DFT results

Sn_Ga with an additional H near the a-SiO₂/a-InGaZnO₄ interface, model 2, 6.3 Å into the a-InGaZnO₄ from interface 1 | HSE06 hybrid DFT (remark: one site in one model; not checked against measurements) | energy required to remove the H atom to a free atom, with the Fermi level at the VBM of amorphous InGaZnO₄: 5.76 eV | energy required to remove the H atom to a free atom, with the Fermi level at midgap of amorphous InGaZnO₄: 4.44 eV | E_bind of H (isolated-atom reference, positive = stable against loss of the atom), EF at the amorphous InGaZnO₄ CBM: 3.13 eV